| Compound | Space group | Theory | Crystal density [g cm⁻³] | Decomposition energy (negative if stable) [meV atom⁻¹] | Energy of cohesion [eV per atom] | Density of states at the Fermi level [per eV per atom] |
|---|---|---|---|---|---|---|
| La2Ni3CuSb4 | P-4m2, #115 | r²SCAN | 8.12 | 8 | 4.31 | 0.31 |